DFT results

Task: estimate the PBEsol ΔSCF on r2SCAN+rVV10 geometries result for an N atom (in C10H24N3W; bonded to C and W) of the adsorbed product of the step O-H* + W(NtBu)2(NMe2)2 → O-W(NtBu)2(NMe2)* + HNMe2 on hydroxylated m-HfO2(-111) with terminal and bridging OH coverages of 2.3 and 2.3 nm⁻² (coverage 0.76 × 10¹⁴ cm⁻²) (remark: not checked against measurements; the product may have lower forms).
Answer: core-level N 1s binding-energy shift (relative to N bonded to C and W in gaseous W(NtBu)2(NMe2)2) 0.23 eV

Task: estimate the HSE06 ΔSCF on r2SCAN geometries result for O on N's site next to Sc on Al's site in wurtzite AlN (P63mc) (charge +1, atom: N with 3 Al at 1.87 to 1.88 Å and 1 Sc at 2.02 Å, 2.0 Å from the defect) (remark: such values missed their lab check).
Answer: core-level N 1s binding-energy shift (relative to the perfect crystal) 0.17 eV